* Ga replacing Hf near the interface of an amorphous HfO2 layer on amorphous InGa3Zn2O8, a-HfO2 side, 5.8 Å from interface 2, site with 7 O nearest neighbors: HISS (remark: one site in one model; a metastable level in HSE06; involves a charge at which the stack's own anions bond to each other; the same calculation in HSE06 missed its lab check) +1/0 trap level above the valence band edge of amorphous InGa3Zn2O8 2.48 eV
* interstitial gallium near the interface between amorphous Al2O3 and the underlying amorphous InGa3Zn2O8, depth 1.8 Å in amorphous InGa3Zn2O8 measured from interface 1, bonds to 4 O in the +3 charge state and to 3 O and 1 Zn in the +1 state: TASK (remark: one site in one model; the glass itself may hold the carrier; includes a wider rearrangement of the stack; not converged with the cell's size; an unsure charge correction; its depth differs with its charge; the same calculation in HSE06 missed its lab check) +3/+1 trap level above the valence band edge of amorphous InGa3Zn2O8 1.97 eV